Calculated properties

formula  symmetry  case  method  ΔHf [eV per atom]  measured
greenockite (CdS)  -  -  r2SCAN  -0.81  formation enthalpy = -162 kJ/mol, or -0.84 eV/atom (α (hexagonal), 298 K)
LaMgB₃O₇  Cmme, No. 67  -  r2SCAN  -3.02  -
SrWO₃  Pm-3m, No. 221  -  r2SCAN  -2.57  -
Y₂CS  R-3m, No. 166  -  r2SCAN+rVV10  -1.57  -
Hf₈Nb₂₄C₃₁F  Pm-3m, No. 221  without spin polarization  r2SCAN  -0.80  -
NiRuCuSi  F-43m, No. 216  -  r2SCAN  -0.29  -
MnAs₂O₆  P-31m, No. 162  -  HSE06  -1.47  -
wurtzite-stannite Cu2ZnGeS4  Pmn21  -  r2SCAN+rVV10  -0.56  -